[r²SCAN with semicore states] In-Zn-O in the amorphous phase (In:Zn at. ratio 5:1), In atom (bonded to 5 O at 2.04 to 2.23 Å) (the lower in coupling of 2 such), non-defective cell, melt-quench realization 5 (remark: such values missed their lab check, which had only other elements; a learned potential made the glass): ¹¹⁵In NQCC (C_Q) = 74 MHz
[HSE06 on r²SCAN geometries] amorphous indium gallium zinc oxide with an atomic ratio of In:Ga:Zn = 10:1:1, In atom (bonded to 5 O; 3.62 Å from the defect) at an O vacancy (charge 0; the missing O was bonded to 3 In and 1 Ga; nearest metals Ga at 1.5 Å, In at 2.2 Å, In at 2.2 Å, In at 2.8 Å and In at 3.6 Å) (remark: such values missed their lab check, which had only other elements; a learned potential made the glass; the structure isn't a minimum in HSE06; includes a lasting rearrangement of the glass): ¹¹⁵In NQCC (C_Q) = 169 MHz
[LAK on r²SCAN geometries] In-Ga-O in the amorphous phase (In:Ga at. ratio 2:1), In atom (bonded to 6 O; 3.81 Å from the defect) at an O vacancy (charge +2; the missing O was bonded to 4 In; nearest metals In at 2.2 Å, In at 2.4 Å, In at 2.6 Å, In at 2.7 Å and In at 3.5 Å) (remark: such values missed their lab check, which had only other elements; a learned potential made the glass): ¹¹⁵In NQCC (C_Q) = 206 MHz
[LAK on r²SCAN geometries] In2O3 with an amorphous structure, In atom (bonded to 5 O; 3.99 Å from the defect) at an O vacancy with one H 3.3 Å away (charge -1; as H on metal; the missing O was bonded to 3 In; the metals nearest to the vacant site are In at 1.4 Å, In at 1.9 Å, In at 2.3 Å, In at 3.1 Å and In at 3.8 Å) (remark: such values missed their lab check, which had only other elements; a learned potential made the glass; metals trap two of the electrons, and in HSE06 such forms are almost never as stable as charge +1): ¹¹⁵In NQCC (C_Q) = 311 MHz
[DFT (r2SCAN)] In-Zn-O in the amorphous phase (In:Zn at. ratio 2:1), In atom (bonded to 5 O; 3.93 Å from the defect) at an O vacancy (charge +2; the missing O was bonded to 3 In and 1 Zn; nearest metals Zn at 2.0 Å, In at 2.4 Å, In at 2.5 Å, In at 2.6 Å and In at 3.3 Å) (remark: such values missed their lab check, which had only other elements; a learned potential made the glass): ¹¹⁵In NQCC (C_Q) = 214 MHz, η_Q = 0.65
[LAK on r²SCAN geometries] amorphous indium gallium zinc oxide with an atomic ratio of In:Ga:Zn = 5:1:3, In atom (bonded to 5 O at 2.05 to 2.29 Å), non-defective cell, melt-quench realization 6 (remark: such values missed their lab check, which had only other elements; a learned potential made the glass): ¹¹⁵In NQCC (C_Q) = 352 MHz
[LAK on r²SCAN geometries] amorphous indium gallium zinc oxide with an atomic ratio of In:Ga:Zn = 2:1:1, In atom (bonded to 5 O; 2.27 Å from the defect) at an O vacancy (charge +2; the missing O was bonded to 3 In and 1 Ga; nearest metals In at 2.2 Å, In at 2.3 Å, Ga at 2.4 Å, In at 2.5 Å and In at 3.3 Å) (remark: such values missed their lab check, which had only other elements; a learned potential made the glass): ¹¹⁵In NQCC (C_Q) = 347 MHz
[r²SCAN with semicore states] In-Ga-O in the amorphous phase (In:Ga at. ratio 3:1), In atom (bonded to 6 O at 2.02 to 2.60 Å), non-defective cell, melt-quench realization 7 (remark: such values missed their lab check, which had only other elements; a learned potential made the glass): ¹¹⁵In NQCC (C_Q) = 369 MHz
[LAK on r²SCAN geometries] amorphous In-Ga-Zn oxide (In:Ga:Zn = 5:1:6), In atom (bonded to 5 O at 2.02 to 2.55 Å), defect-free, quenched sample 6 (remark: such values missed their lab check, which had only other elements; a learned potential made the glass): ¹¹⁵In NQCC (C_Q) = -411 MHz
[DFT (r2SCAN)] amorphous indium gallium zinc oxide with an atomic ratio of In:Ga:Zn = 2:3:1, In atom (bonded to 6 O; 3.62 Å from the defect) at interstitial H (charge -1; as H on metal; nearest metals Ga at 1.7 Å, Zn at 1.7 Å, Ga at 2.5 Å, In at 3.5 Å and In at 3.6 Å) (remark: such values missed their lab check, which had only other elements; a learned potential made the glass; usually not the lowest form at this charge; includes a lasting rearrangement of the glass; the sign means little, as η is near 1): ¹¹⁵In NQCC (C_Q) = 186 MHz, η_Q = 1
[LAK on r²SCAN geometries] In-Ga-O in the amorphous phase (In:Ga at. ratio 1:2), In atom (bonded to 6 O at 2.08 to 2.48 Å), non-defective cell, melt-quench realization 4 (remark: such values missed their lab check, which had only other elements; a learned potential made the glass): ¹¹⁵In NQCC (C_Q) = 201 MHz
[r²SCAN with semicore states] amorphous In-Zn oxide (In:Zn = 1:1), In atom (bonded to 5 O at 2.05 to 2.31 Å), defect-free, quenched sample 5 (remark: such values missed their lab check, which had only other elements; a learned potential made the glass): ¹¹⁵In NQCC (C_Q) = 101 MHz
[HSE06 on r²SCAN geometries] amorphous indium gallium zinc oxide with an atomic ratio of In:Ga:Zn = 3:1:1, In atom (bonded to 5 O; 3.36 Å from the defect) at an O vacancy (charge +2; the missing O was bonded to 2 In and 1 Ga; nearest metals Ga at 1.8 Å, In at 2.0 Å, In at 2.5 Å, In at 3.4 Å and Zn at 3.5 Å) (remark: such values missed their lab check, which had only other elements; a learned potential made the glass; includes a lasting rearrangement of the glass): ¹¹⁵In NQCC (C_Q) = -147 MHz
[r²SCAN with semicore states] In-Ga-O in the amorphous phase (In:Ga at. ratio 1:1), In atom (bonded to 5 O at 2.07 to 2.21 Å), non-defective cell, melt-quench realization 7 (remark: such values missed their lab check, which had only other elements; a learned potential made the glass): ¹¹⁵In NQCC (C_Q) = 199 MHz
[LAK on r²SCAN geometries] amorphous indium gallium zinc oxide with an atomic ratio of In:Ga:Zn = 1:3:6, In atom (with a share of the trapped electrons; neighbours O at 2.14, 2.16 and 2.26 Å; nearest metal Zn at 2.56 Å; 3.63 Å from the defect) at interstitial H (charge -1; as a hydroxyl; nearest metals Zn at 2.3 Å, Zn at 2.4 Å, Ga at 2.6 Å, Zn at 2.6 Å and In at 3.0 Å) (remark: such values missed their lab check, which had only other elements; a learned potential made the glass; metals trap two of the electrons, and in HSE06 such forms are almost never as stable as charge +1; includes a lasting rearrangement of the glass): ¹¹⁵In NQCC (C_Q) = 389 MHz, η_Q = 0.86
[DFT (r2SCAN)] amorphous indium gallium zinc oxide with an atomic ratio of In:Ga:Zn = 2:1:3, In atom (bonded to 5 O and 1 H; to 6 O without the defect; 2.12 Å from the defect) at an O vacancy holding one H (charge -1; as H on metal; the missing O was bonded to 1 In and 3 Zn; nearest metals Zn at 2.0 Å, Zn at 2.2 Å, In at 2.2 Å, Zn at 2.4 Å and Zn at 3.2 Å) (remark: such values missed their lab check, which had only other elements; a learned potential made the glass; it may ionize in a larger cell; metals trap two of the electrons, and in HSE06 such forms are almost never as stable as charge +1): ¹¹⁵In NQCC (C_Q) = -175 MHz, η_Q = 0.65
[HSE06 on r²SCAN geometries] amorphous indium gallium zinc oxide with an atomic ratio of In:Ga:Zn = 4:1:1, In atom (neighbours O at 2.09, 2.09, 2.13, 2.15, 2.29 and 2.48 Å; nearest metal Zn at 2.98 Å; 3.23 Å from the defect) at interstitial H (charge +1; as a hydroxyl; nearest metals In at 2.7 Å, Zn at 2.7 Å, Zn at 2.8 Å, In at 2.8 Å and In at 2.9 Å) (remark: such values missed their lab check, which had only other elements; a learned potential made the glass): ¹¹⁵In NQCC (C_Q) = -186 MHz, η_Q = 0.55
[r²SCAN with semicore states] amorphous In-Ga-Zn oxide (In:Ga:Zn = 1:4:1), In atom (bonded to 6 O at 2.10 to 2.50 Å), defect-free, quenched sample 8 (remark: such values missed their lab check, which had only other elements; a learned potential made the glass): ¹¹⁵In NQCC (C_Q) = -204 MHz
[DFT (r2SCAN)] amorphous indium gallium zinc oxide with an atomic ratio of In:Ga:Zn = 3:2:1, In atom (bonded to 5 O; 2.62 Å from the defect) at interstitial H (charge +1; as a hydroxyl; nearest metals In at 2.5 Å, In at 2.5 Å, In at 2.6 Å, In at 3.1 Å and Ga at 3.3 Å) (remark: such values missed their lab check, which had only other elements; a learned potential made the glass): ¹¹⁵In NQCC (C_Q) = 244 MHz, η_Q = 0.81